Simulation summary

Ni3FeMn4Ge4 [Imm2] by r²SCAN (remark: doubtful) -> excess enthalpy over a mechanical mixture of P63/mmc MnFeGe and P63/mmc MnNiGe -3.054 meV per atom
NiFeMn2Ge2 [Amm2] by HSE (remark: doubtful: it includes the strain energy of another functional's geometry) -> excess enthalpy over a mechanical mixture of P63/mmc MnFeGe and P63/mmc MnNiGe 5.434 meV per atom